{"compound": "antifluorite K2S", "method": "GW (G0W0 from PBE)", "computed band-gap energy [eV]": 4.2}
{"compound": "Ga2SeS", "system": "sheet", "method": "GGA-PBE", "computed band-gap energy [eV]": 2.4}